Calculated properties

Crystal, Space group, System, Theory, Remark, Result
tetragonal ordered Sc3In0.5Ga0.5, "P4/mmm, #123", -, rMS-RPBEl, "doubtful: the average over energy may be far from the value at the Fermi level itself, and can even change the other way", electronic density of states near the Fermi level (within about 0.4 eV) 1.365 states/eV per atom
cubic LaYAgCu intermetallic, "F-43m, #216", "(110) surface plane, 5.1 Å thick film", r²SCAN+SOC, -, surface energy per unit area 0.9 J m-2
tetragonal Pb4GeSe5(110) slab, "I4, #79", 13.4 Å thick film, LDA, -, electron affinity (EA) 3.8 eV
trigonal NiAgCu4 intermetallic, "P-3m1, #164", "(10-10) surface plane, 4.5 Å thick film", HSE06, -, theoretical energy gap 0.0 eV
tetragonal indium gallium aluminum antimonide (InGa2AlSb4), "P-42m, #111", "neutral aluminum monovacancy, 32 atoms/cell", HSE06, -, theoretical largest energy gap near the Fermi level 0.547 eV; theoretical E_gap (HOMO-LUMO) 0.000 eV
hexagonal MgGa2 intermetallic, "P63/mmc, #194", "(0001) surface plane, 10.2 Å thick film", optB86b-vdW, doubtful: it includes the strain energy of another functional's geometry, surface energy per unit area 1.3 J m-2
monoclinic LaHS2(100) slab, "P21/m, #11", 15.6 Å thick film, BLYP, -, electron affinity (EA) 2.8 eV
TaW3 intermetallic, -, "slab cut parallel to the (010) plane, parent-cubic {110} orientation, with a thickness of about 9 Å", HSE06, -, theoretical energy gap 0.0 eV
rhombohedral zirconium nitride (Zr3N), "R-3c, #167", "(11-20) surface plane, 14.0 Å thick film", HSEsol, doubtful: it includes the strain energy of another functional's geometry, surface energy per unit area 2.6 J m-2
K2Ni3Se4, Fddd, "(010) surface, 10.4 Å film", HISS, doubtful: it includes the strain energy of another functional's geometry, surface energy per unit area 1.1 J m-2
tetragonal Pt4In intermetallic, "I4/m, #87", -, PBEsol, -, theoretical energy gap 0.0 eV
CrPt4Ni3, C2/m, "Au substituting for Ni (next to 4 Ni and 8 Pt), 1 in 12", r2SCAN, -, electronic density of states near the Fermi level (within about 0.4 eV) 0.887 states/eV per atom; spin polarization near the Fermi level -21.95 %; total magnetization of the cell 24.34 μ_B; maximum local spin moment 2.870 μ_B
trigonal HgSbP, "P3m1, #156", "sulfur substituting for phosphorus, 1-in-24 replacement", r2SCAN, -, substitution energy E_sub -0.2 eV
orthorhombic calcium orthostannate, "Pbam, #55", "rhodium substituting for tin, 1-in-4 replacement", PBEsol+SOC, -, total magnetization of the cell 0.978 μ_B; maximum local spin moment 0.604 μ_B; largest single-atom μ_orb (magnitude) 0.060 μ_B
Pt2Se3Te, P1, -, rVV10, -, theoretical energy gap 0.0 eV
tetragonal Ti5VAu2 intermetallic, "P-4m2, #115", "neutral gold monovacancy, vs. pure elements, 32 atoms/cell", SevenNet-l3i5 (machine-learned potential), -, defect formation enthalpy ΔH_f 3.2 eV
trigonal dihafnium nitride(10-10) slab, "P-3m1, #164", 8.3 Å thick film, HSE06, -, work function φ 3.6 eV
hafnium disilicide, -, "slab cut parallel to the (0001) plane, thickness ≈ 11 Å, Nb substituted for the outermost Hf", LDA, -, electronic density of states near the Fermi level (within about 0.2 eV) 0.640 states/eV per atom
CaTi2O4-type magnesium aluminate, -, "carbon substituting for oxygen (next to 3 Al), 2.5% C doping", r2SCAN, -, theoretical E_gap (HOMO-LUMO) 1.563 eV
monoclinic platinum copper telluride (PtCuTe4), "P2/m, #10", "neutral copper monovacancy, vs. pure elements, 48 atoms/cell", vdW-DF-C09, doubtful: it includes the strain energy of another functional's geometry, defect formation enthalpy ΔH_f 0.6 eV
Mg2TeCl2, R-3m, "Bi substituting for Te, 1 in 7", r²SCAN+D3(BJ), "doubtful: the moment doesn't fit the electron count, so bands are partly filled on this k-mesh", total magnetization of the cell 0.557 μ_B; maximum local spin moment 0.143 μ_B
monoclinic zinc vanadium oxide (Zn2VO4), "C2/m, #12", "(100) surface plane, 10.2 Å thick film", HSE06, -, magnetization M 0.1 μB/atom
B10N8AsP, C222, -, r2SCAN, -, alloy formation enthalpy from the I-4m2 parent compounds B5N4P and B5N4As 1.088 meV atom⁻¹
tetragonal CaCuAl intermetallic, "I4/mmm, #139", -, optB88-vdW, doubtful: it includes the strain energy of another functional's geometry, E_form -0.3 eV atom⁻¹